Compound & Case & Functional & Remark & Result \\
\hline
gaseous FeI2(CO)3 & name: tricarbonyldiiodoiron & binary-encounter-Bethe (BEB) theory on Hartree-Fock orbitals with an ωB97M-V threshold & not checked against measurements; a ground state's spin is unsure & total electron-impact ionization cross section Q$_{ion}$(10 eV) 0.163 Å²; total electron-impact ionization cross section Q$_{ion}$(12 eV) 2.01 Å²; total electron-impact ionization cross section Q$_{ion}$(15 eV) 4.92 Å² \\
amorphous GeO2 & one NH3 molecule, at one cell's bottleneck, in a ring of 7 Ge and 7 O atoms, centred 1.79 Å from the nearest atom of the undisturbed glass, closest contact H to O 1.69 Å & r²SCAN on r²SCAN+rVV10 geometries & not checked against measurements; a learned potential made the glass; a lower path may be missing & activation energy for permeation, from the gas phase to the top of the easiest path through the glass 0.42 eV; activation energy for diffusion, from the most stable site to the top of the easiest path through the glass 1.39 eV \\
HfO2/SiO2 on Si(110) & O atom (bonded to 3 Hf at 2.00 to 2.20 Å; 2.7 Å from the defect's centre; 4.8 Å into the amorphous HfO2 from the SiO2/HfO2 interface nearest the channel's lower face) at interstitial H (charge -1; 3.7 Å into the amorphous HfO2 from the SiO2/HfO2 interface nearest the channel's lower face) in a stack & r²SCAN ΔSCF on HSE06 geometries & atoms' shifts narrowly missed their lab check; one small model of the interface; includes a wider rearrangement of the stack; includes this model's interface dipole & O 1s binding energy shift with respect to the average peak position within the amorphous SiO$_{2}$ on top of the channel without the defect -1.66 eV \\
gaseous Co(tmeda) & name: (tetramethylethylenediamine)cobalt & binary-encounter-Bethe (BEB) theory on G0W0 levels//ωB97X-D3(BJ) & not checked against measurements; a ground state's spin is unsure & maximum total electron ionization cross section σ$_{max}$ 29.9 Å²; E(σ$_{max}$) for electron-impact ionization 74 eV \\